[r²SCAN] Co3InSn5 (P6/mmm): mean atoms-in-molecules (AIM) charge on Co = -0.25 e, mean atoms-in-molecules (AIM) charge on In = 0.24 e, mean atoms-in-molecules (AIM) charge on Sn = 0.10 e
[r2SCAN+rVV10] K2BaNp2S7 (I4/mmm): mean atoms-in-molecules (AIM) charge on K = 0.85 e, mean atoms-in-molecules (AIM) charge on Ba = 1.57 e, mean atoms-in-molecules (AIM) charge on Np = 2.00 e, mean atoms-in-molecules (AIM) charge on S = -1.04 e